r2SCAN gives the aluminum arsenide AlAs [F-43m, cubic] (shear plane (001), shear direction [100], remaining stresses zero) an interatomic distance of the most elongated Al-As neighbor pair at 17.5% applied shear strain of 2.537 Å, an interatomic distance of the most elongated Al-As neighbor pair at 21% applied shear strain of 2.559 Å, an interatomic distance of the most elongated Al-As neighbor pair at 24.5% applied shear strain of 2.575 Å, an interatomic distance of the most elongated Al-As neighbor pair at 28% applied shear strain of 2.587 Å, an interatomic distance of the most elongated Al-As neighbor pair at 31.5% applied shear strain of 2.598 Å and an interatomic distance of the most elongated Al-As neighbor pair at 35% applied shear strain of 2.605 Å.